PBEsol, for the best-conducting or the mean polarisation predicts that Li2AlSb in F-43m (wavelength: 250, thickness: 10) has a lowest plasmon energy for the most conductive or the average polarisation of 13.14 eV.